{"compound": "Ni2ReSn", "space_group": "Fm-3m", "method": "WC", "magnetization M [Bohr magnetons per atom]": 0.31}
{"compound": "VSnSe4", "space_group": "P-3m1", "system": "uniaxial [11-20] strain of -0.75%", "method": "LDA", "magnetization M [Bohr magnetons per atom]": 0.18}
{"compound": "TaNbCo4", "space_group": "F-43m", "system": "+1% uniaxial strain along [001]", "method": "PBE", "magnetization M [Bohr magnetons per atom]": 0.16}
{"compound": "Sr2RuNbO6", "space_group": "P4/mmm", "system": "+3% biaxial strain in the (001) plane, other dimensions held", "method": "PBE", "magnetization M [Bohr magnetons per atom]": 0.13}
{"compound": "Co2Si", "space_group": "Fm-3m", "method": "LDA", "magnetization M [Bohr magnetons per atom]": 0.08}
{"compound": "Pb2HfRuO6", "space_group": "C2/m", "method": "PW91", "magnetization M [Bohr magnetons per atom]": 0.20}
{"compound": "Eu2STe", "space_group": "P4/mmm", "system": "+2% uniaxial strain along [001], other dimensions held", "method": "PBEsol", "magnetization M [Bohr magnetons per atom]": 3.50}
{"compound": "HfMoSe4", "space_group": "P-4m2", "method": "PBE", "magnetization M [Bohr magnetons per atom]": 0.33}